Compound & System & Theory & Remark & Initial-state In 1s core-level binding energy shift relative to the In average in the defect-free film [eV] & Initial-state contribution to the In 1s binding energy shift, referenced to the same atom with no defect present [eV] \\
\hline
InGaZnO$_{4}$ (amorphous, low density, 5.53 g/cm³) & In atom (bonded to 5 O; to 6 O without the defect; 2.51 Å from the defect) at an O vacancy holding one H (charge +1; as H on metal; the missing O was bonded to 4 In; nearest metals In at 2.2 Å, In at 2.3 Å, In at 2.5 Å, In at 2.5 Å and Ga at 3.5 Å) & r²SCAN & not checked against measurements; a learned potential made the glass; without the cell's charged background, about 0.2 eV higher per unit of positive charge; with the core hole its sign may differ & 0.19 & 0.27 \\